Simulation summary

When the tungsten molybdenum telluride WMoTe4 in P-6m2 is calculated with GGA-PBE, the computed band gap E_g is 0.77 eV.